{"formula": "amorphous InGaZnO4", "case": "O atom (bonded to 1 In, 1 Ga and 2 Zn; 3.51 Å from the defect) at interstitial H (charge +1; as a hydroxyl; nearest metals Zn at 2.6 Å, In at 2.6 Å, Ga at 2.6 Å, In at 2.7 Å and Zn at 2.8 Å)", "xc": "LAK on r2SCAN geometries", "remark": "such values missed their lab check; a learned potential made the glass; includes a lasting rearrangement of the glass", "C_Q (e²qQ/h) of ¹⁷O [MHz]": 3.01}
{"formula": "the gas-phase dissociation Te(NH2)(NHtBu)⁻ → Te(NH2) + NHtBu⁻", "xc": "ωB97M-V//ωB97X-D3(BJ)", "remark": "not checked against measurements", "D(0 K) [eV]": 1.62}
{"formula": "substitutional Ge at the Co site 3.8 Å below the Co/Si-terminated CoSi2(110) surface", "xc": "BEEF-vdW on rescaled rev-vdW-DF2 geometries", "remark": "the same calculation in rev-vdW-DF2 missed its lab check on pure metals", "ΔE for host + Ge(s) → host with Ge replacing one Co + Co(s, ferromagnetic) [eV]": 2.48}
{"formula": "near-interface arsenic dangling bond (backed by two gallium atoms and one aluminum atom) in a stack of Al2O3 on arsenic-terminated GaAs(001)", "case": "1.0 Å into the GaAs from interface 2, the lower As-terminated (001) face of GaAs against Al2O3, total charge 0, reaction: As-H + H2O → As-OH + H2", "xc": "HISS", "remark": "one path at one site in one model; not checked against measurements", "reaction energy (negative = exothermic) [eV]": -0.18}
{"formula": "am-HfO2 with a surface OH concentration of 6.7 per nm²", "case": "N atom (in C9H17N2Zr; bonded to 2 C and Zr, and to Hf of the surface) of the adsorbed product of the step O-H* + ZrCp(NMe2)3 → O-Zr(C5H5)(NMe2)2* + HNMe2, θ = 0.84 nm⁻²", "xc": "PBEsol ΔSCF on r2SCAN+rVV10 geometries", "remark": "not checked against measurements; one small patch, and a learned potential made the glass; the product may have lower forms", "N 1s core-level binding-energy shift relative to N bonded to 2 C and Zr in gaseous ZrCp(NMe2)3, averaged over 3 such atoms [eV]": -0.56}
{"formula": "monoclinic ZrO2", "sg": "P21/c", "case": "Zn on Zr's site, net spin 0 μB at charge 0 and 1 μB at charge -1", "xc": "DD-r2SCAN", "remark": "one charge is never the lowest (negative U); one vibration describes it poorly; the carrier changes its orbital on the way; from an extrapolated curve; such barriers missed their lab check, and real ones can be far lower", "E_b,n (classical, CC diagram, q = 0 before capture) [eV]": 0.00, "Marcus activation energy for electron capture by the defect in charge state 0 [eV]": 0.00}
{"formula": "N diffusion along the coincidence interface of Cu(111) with bcc Ta(110)", "case": "matched at 14:10 surface cells, rotated by 10.2°, Ta strained by 3.1% and -2.7%", "xc": "r²SCAN", "remark": "this method missed its lab check; an idealized interface; the defect probably lies lower away from the interface", "segregation energy referenced to the solute's lowest-energy site in bulk Cu (negative values favor segregation) [eV]": -4.50}
{"formula": "dissociation of adsorbed CHCHCCHC to adsorbed CHCCHC and CH on Si-terminated HfSi(210) (lattice constants b < c < a)", "xc": "r2SCAN+rVV10//rev-vdW-DF2", "remark": "not checked against measurements", "reaction energy with each species adsorbed separately [eV]": 0.69}
{"formula": "Mg at the [-111] Σ13 (431) symmetric tilt grain boundary in fcc Cu", "case": "solute at the most compressed Cu site of the GB, 1 atom per 0.98 nm²", "xc": "r²SCAN", "remark": "this method missed its lab check", "solute segregation energy, referenced to a substitutional site in bulk Cu (negative values favour segregation) [eV]": 0.05}
{"formula": "clean (-111) facet of m-ZrO2", "case": "reaction Zr* + 4 CH3COOH(g) → Zr vacancy holding 4 H + Zr(CH3COO)4(g) at a top Zr atom (originally bonded to 6 O), 1.33 nm² surface cell", "xc": "HSE06-D3(BJ)//r2SCAN+rVV10", "remark": "r2SCAN+rVV10 missed its lab check on which materials etch", "overall ΔE per removed atom [eV]": -1.54}
{"formula": "bare Ta(110) substrate", "case": "ordered monolayer of the phosphonic acid C11H25O3P (R-PO(OH)2 → RPO3H* + ½ H2, R = undecyl), molecular coverage 3.72 nm⁻², 2 per periodic cell", "xc": "BEEF-vdW on rev-vdW-DF2 geometries", "remark": "not checked against measurements", "energy of reaction per attached molecule starting from the unfunctionalised substrate and the gas (negative if downhill) [eV]": -3.38, "work function of the unfunctionalized surface [eV]": 5.00}
{"formula": "cubic Y2O3", "case": "diffusion of interstitial Si, path: the lowest for long-range travel, charge 0", "xc": "r²SCAN", "remark": "a rival form or path lies close; not checked against measurements", "ΔV_m (> 0 if the migration barrier rises under compression) [Å^3]": 1.4, "strain derivative of the migration barrier for biaxial strain in the (001) plane (tensile positive), minimum over orientations [meV/%]": -94, "maximum ∂E_m/∂ε_biax over orientations, (001) plane, tensile strain positive [meV/%]": 59, "minimum strain derivative of the migration barrier over orientations, uniaxial stress along [110] (tensile strain positive) [meV/%]": -72, "largest (most positive) strain coefficient of the migration energy among orientations, under uniaxial tension along [110] [meV/%]": 49}
{"formula": "reaction Al(N(CH3)2)3* + CuI* → Al(N(CH3)2)3I* + Cu* on Al/Cu-terminated η2-CuAl(001) (axes b < c < a)", "xc": "rev-vdW-DF2", "remark": "the barrier may be too low, as DFT didn't follow the whole path", "Cu–I distance in the transition state, breaking bond [Å]": 3.40, "forming Al-I bond distance at the TS [Å]": 2.71, "magnitude of the TS imaginary frequency with the slab atoms held fixed [cm⁻¹]": 20, "net Bader charge of the adsorbate at the transition state [e]": -1.57, "zero-point energy correction to the forward activation energy [eV]": 0.02}
{"formula": "fluorinated α-phase Al2O3(0001) with 10.2 F per square nanometre", "case": "ligand transfer F* + Zn(C2H5)2 → C2H5* + ZnF(C2H5), which hands C2H5 to a top Al atom (originally bonded to 2 O and 2 F), 1.37 nm² surface cell", "xc": "r2SCAN+rVV10", "remark": "this method missed its lab check on barriers; a more strongly bound state lies off this path; the starting site has a lower form", "highest overall barrier between any state and a later state, with the desorption step counted [eV]": 1.25}
{"formula": "rearranged form of hydroxylated hexagonal La2O3(0001), with OH, after adsorbing 6.7 HF per nm²", "case": "removal of one surface atom as H2O(g), 1.20 nm² cell", "xc": "HSE06//r2SCAN+rVV10", "remark": "not checked against measurements; a rebuilt layer, which a real surface needn't reach; an upper bound", "lowest removal energy found among the sites, with any ligands supplied by the surface [eV]": 0.84}
{"formula": "lone aluminum adatom at an A step on Al(111) whose edge has indium in every second site", "xc": "transition-state theory on RPBE with r2SCAN+rVV10's prefactor", "remark": "the same calculation in r2SCAN+rVV10 missed its lab check on barriers; the adatom is metastable, as it's lower once it enters or rearranges the surface; the added element's arrangement is assumed", "rate constant k(25 °C) per path for descent of the step by hopping [s⁻¹]": 6800, "rate constant k(100 °C) per path for descent of the step by hopping [s⁻¹]": 410000, "rate constant k(250 °C) per path for descent of the step by hopping [s⁻¹]": 4.3e+07, "rate constant k(400 °C) per path for descent of the step by hopping [s⁻¹]": 5.7e+08}